At the PET-MAD-S 1.6 (machine-learned potential) level, the (100) surface of Al1 Ga2 P2 Sb1 (space group Imm2, #44) (8.0 Å film) shows a surface energy of 0.70 J/m2.

At the DFT (PBEsol) level, the (010) surface of Pd4AuSn (space group C2/m) (7.9 Å film) shows a surface energy of 1.63 J/m2.

At the DFT (PBEsol) level, the (10-10) surface of Al1 Au1 S2 (space group R-3m, #166) (10.2 Å film) shows a surface energy of 1.09 J/m2.

According to DFT (r2SCAN), the (11-20) surface of Ti4TaRu3Cu2 (space group R3m) (6.5 Å film) has a surface energy of 2.17 J/m2.

At the hybrid DFT (HSE06) level, the (110) surface of Cu2 Nb1 Zn3 (space group P4/mmm, #123) (8.0 Å film) (remark: doubtful: it includes the strain energy of another functional's geometry) shows a surface energy of 1.56 J/m2.

At the MS-B86bl level, the (110) surface of Ca3Mg4Sc (space group P4/mmm) (10.7 Å film) (remark: doubtful: it includes the strain energy of another functional's geometry) shows a surface energy of 0.66 J/m2.

At the DFT-LDA level, the (11-20) surface of Ir1 O6 Po1 Rb1 (space group P312, #149) (5.5 Å film) (remark: doubtful: it includes the strain energy of another functional's geometry) shows a surface energy of 0.51 J/m2.

According to DFT-LDA, the (11-20) surface of LaScO3 (lanthanum scandium oxide) (space group P-6m2, #187) (17.8 Å film) (remark: doubtful: it includes the strain energy of another functional's geometry) has a surface energy of 1.76 J/m2.

At the r²SCAN+SOC level, the (010) surface of As4 Ga2 In3 Sb1 (space group Cm, #8) (6.4 Å film) (remark: doubtful: it includes the strain energy of another functional's geometry) shows a surface energy of 0.60 J/m2.

At the PET-OMat-S+D3(BJ) (machine-learned potential) level, the (010) surface of Cd5STe4 (space group Cm) (9.0 Å film) shows a surface energy of 0.37 J/m2.

According to DFT (PBEsol), the (100) surface of Pb1 Te3 (space group P4/nmm, #129) (6.7 Å film) has a surface energy of 0.33 J/m2.

According to MEAM (force field), the (001) surface of Ag2Cu5 (space group I4/mmm) (11.9 Å film) has a surface energy of 0.99 J/m2.

According to PET-OMat-S (machine-learned potential), the (110) surface of Au1 Pt2 Zn3 (space group P4/mmm, #123) (4.0 Å film) has a surface energy of 1.21 J/m2.

According to r²SCAN+SOC, the (110) surface of MgHfPtPd (space group F-43m) (9.1 Å film) (remark: doubtful: it includes the strain energy of another functional's geometry) has a surface energy of 1.50 J/m2.

At the hybrid DFT (HSE06) level, the (101) surface of Pt5 W1 Zn4 (space group P4/mmm, #123) (11.0 Å film) (remark: doubtful: it includes the strain energy of another functional's geometry) shows a surface energy of 2.05 J/m2.

At the PET-OMat-S (machine-learned potential) level, the (101) surface of Ca1 Ni4 Si2 (space group I4/mcm, #140) (5.1 Å film) (remark: doubtful: the cells may differ in a second way, such as a distortion that only some of them made, so their differences needn't come from the stated change) shows a surface energy of 1.32 J/m2.

At the hybrid DFT (HSE06) level, the (10-10) surface of Cu3 Zr1 (space group P63/mmc, #194) (9.7 Å film) (remark: doubtful: it includes the strain energy of another functional's geometry) shows a surface energy of 1.45 J/m2.

According to CHGNet 0.3.0 (machine-learned potential), the (010) surface of orthorhombic barium vanadium trisulfide (11.4 Å film) has a surface energy of 0.08 J/m2.

According to DFT-LDA, the (100) surface of Al2 As1 B1 P2 (space group I-4m2, #119) (9.1 Å film) (remark: doubtful: it includes the strain energy of another functional's geometry) has a surface energy of 0.94 J/m2.

According to GAM, the (010) surface of Au2 Ca7 Pd2 (space group Imm2, #44) (7.6 Å film) (remark: doubtful: it includes the strain energy of another functional's geometry) has a surface energy of 0.84 J/m2.

At the optPBE-vdW level, the (11-20) surface of LaCoPoO6 (space group P312) (10.4 Å film) (remark: doubtful: it includes the strain energy of another functional's geometry) shows a surface energy of 0.99 J/m2.

According to DFT (r2SCAN), the (001) surface of pyrite-type GeN2 (11.7 Å film) has a surface energy of 1.89 J/m2.

At the DFT (PBEsol) level, the (110) surface of Co1 Ga2 Ru1 (space group Fm-3m, #225) (6.2 Å film) shows a surface energy of 1.93 J/m2.

According to DFT (r2SCAN), the (110) surface of Ta4NbMo5 (space group P4/mmm) (9.0 Å film) has a surface energy of 2.84 J/m2.